Calculated properties

At the SCAN level, monoclinic K4NaLiB2P4 [No. 8] (at 3 GPa) shows a mh* (harmonic average over directions) of 1.075 m0 and a median energy of optical transitions of 4.732 eV. According to HSEsol, orthorhombic CTe2 [No. 60] (+1.6% biaxial strain parallel to (001), zero out-of-plane strain) has a calculated direct band gap of 1.676 eV and a mh* (harmonic average over directions) of 0.520 m0. At the HSE06 level, rhombohedral Al6SbAs5 [No. 146] shows an incompressibility of 72 GPa. At the r2SCAN level, NaAg3HfS4 [P-43m] shows an electron band mass of 0.33 m0. At the HSE06 level, tetragonal Pd6AuCu [No. 123] (uniaxially strained by -1.2% along [001]) (remark: doubtful) shows a density of electronic states g(E) within roughly 0.2 eV on either side of the Fermi level of 0.753 states/eV per atom. According to PBEsol, tetragonal SnNi3 [No. 139] has a second-order elastic constant C33 of 249.2 GPa, a second-order elastic constant C44 of 88.02 GPa, a Poisson's ratio νH in the Hill approximation of 0.334, a polycrystalline P-wave velocity of 5.375 km/s, a polycrystalline transverse sound velocity of 2.685 km/s and a θD from elastic constants of 386.9 K. According to r²SCAN+SOC, NaRuS2 [P-3m1] has a density of electronic states g(E) within roughly 0.2 eV on either side of the Fermi level of 0.987 states/eV per atom. According to PBEsol, rhombohedral V4N3 [No. 166] (fixed Ti4N3 cell) has a calculated band gap of 0.00 eV. At the MACE-MPA-0 (machine-learned potential) level, cubic CdPtSn [No. 216] (fixed MgPtSn cell) shows a G_VRH of 20.28 GPa, a polycrystalline Young's modulus (Hill) of 57.09 GPa, a second-order elastic constant C11 of 127.6 GPa, a second-order elastic constant C12 of 90.79 GPa, a second-order elastic constant C44 of 21.63 GPa and a Poisson's ratio νH in the Hill approximation of 0.408. At the mBEEF level, monoclinic C2H9N4S4P [No. 9] shows a calculated direct band gap of 3.291 eV. At the r²SCAN+D3(BJ) level, monoclinic SnPt3S3Se5 [No. 6] (biaxially strained by -1% in the (001) plane) shows a lattice constant a of 6.301 angstrom, a length of lattice vector b of 3.645 angstrom, a unit-cell parameter c of 11.28 angstrom, a calculated density of 7.658 g/cm³, a mean distance to the closest neighbouring atom of 2.454 angstrom and a shortest Pt nearest-neighbour distance of 2.396 angstrom. At the PET-MAD-S 1.6 (machine-learned potential) level, triclinic AgAlClBr3 [No. 1] shows a G_VRH of 3.53 GPa, a polycrystalline Young's modulus (Hill) of 9.22 GPa, a Poisson's ratio νH in the Hill approximation of 0.307, a polycrystalline P-wave velocity of 1.901 km/s, a polycrystalline transverse sound velocity of 1.003 km/s and a θD from elastic constants of 104.7 K. At the r²SCAN+D3(BJ) level, W2MoReSe8 [Imm2] (+1% biaxial strain in the (010) plane) shows a density of electronic states g(E) within roughly 0.4 eV on either side of the Fermi level of 0.233 states/eV per atom, an E(ε) − E(0) of 2.339 meV atom⁻¹ and a mean in-plane stress σ∥ (positive = tensile) of 1.727 GPa. According to MACE-MPA-0 (machine-learned potential), tetragonal Ti4N2O5 [No. 108] has a heat of formation of -2.56 eV/atom. According to TASK, orthorhombic Hg3GeS2Se2 [No. 65] has a density of electronic states g(E) within roughly 0.2 eV on either side of the Fermi level of 0.205 states/eV per atom. At the PBEsol level, tetragonal ErAgS2 [No. 109] shows a calculated band gap of 0.00 eV.